| crystal | space group | case | theory | remark | result |
|---|---|---|---|---|---|
| tetragonal Al2CuAgS4 | I-42m, tetragonal | biaxially strained by +1.5% in the (001) plane, cell otherwise fixed | HSE | - | mean nearest-neighbour distance 2.335 Å; shortest Al–neighbor distance in the first coordination shell 2.295 Å; d_max from Al to its first coordination shell 2.295 Å |
| monoclinic Sc2GeO5 | C2/c, monoclinic | +2% [010] uniaxial strain, lateral dimensions fixed | r²SCAN | - | mean nearest-neighbour distance 1.875 Å; shortest Sc–neighbor distance in the first coordination shell 2.053 Å; d_max from Sc to its first coordination shell 2.204 Å |
| Hf3Rh | Cmcm | on the lattice of Ti3Rh | r²SCAN | - | mean nearest-neighbour distance 2.676 Å; average distance from the Hf site to its 14 nearest neighbors 2.910 Å |
| η-UO3 | - | under +5.4% shear between [100] and [010] | r²SCAN | doubtful: two programs disagree under PBEsol | mean nearest-neighbour distance 1.931 Å; shortest U–neighbor distance in the first coordination shell 1.833 Å; d_max from U to its first coordination shell 1.872 Å |
| trigonal Al3In3P2As4 | P3m1, trigonal | biaxially strained by +1.5% in the (0001) plane, cell otherwise fixed | HSE | - | mean nearest-neighbour distance 2.500 Å; shortest In–neighbor distance in the first coordination shell 2.575 Å; d_max from In to its first coordination shell 2.654 Å |
| monoclinic SnCo4Nb8Sb3 | Cm, monoclinic | biaxially strained by -3.6% in the (100) plane, cell otherwise fixed | r²SCAN | - | mean nearest-neighbour distance 2.493 Å; shortest Sb–neighbor distance in the first coordination shell 2.509 Å; d_max from Sb to its first coordination shell 2.893 Å |
| Ta2W3Co4 | P-3m1 | on the lattice of Ta2W3Mo4 | GGA-PBEsol | - | mean nearest-neighbour distance 2.665 Å; average distance from the Co site to its 8 nearest neighbors 2.756 Å |
| tetragonal AgRb2F5 | P4/mmm, tetragonal | -1.5% [100] uniaxial strain, lateral dimensions fixed | r²SCAN | - | mean nearest-neighbour distance 2.267 Å; shortest Rb–neighbor distance in the first coordination shell 2.947 Å; d_max from Rb to its first coordination shell 3.032 Å |
| trigonal Mn3Ru7 | P3m1, trigonal | using the Fe7Mn3 cell parameters | r²SCAN | - | mean nearest-neighbour distance 2.346 Å; average distance from the Ru site to its 12 nearest neighbors 2.443 Å |
| MnNi2Zn | R-3m | on the lattice of MnIr2Zn | r²SCAN | - | mean nearest-neighbour distance 2.602 Å; average distance from the Ni site to its 8 nearest neighbors 2.608 Å |
| tetragonal TlKCl4 | I41/a, tetragonal | biaxially strained by +4.5% in the (100) plane, cell otherwise fixed | HSE | - | mean nearest-neighbour distance 2.601 Å; shortest Cl–neighbor distance in the first coordination shell 2.448 Å; d_max from Cl to its first coordination shell 2.453 Å |
| L12 Cu3Pd | - | +2% [001] uniaxial strain, lateral dimensions fixed | r²SCAN | - | mean nearest-neighbour distance 2.600 Å; shortest Pd–neighbor distance in the first coordination shell 2.600 Å; d_max from Pd to its first coordination shell 2.626 Å |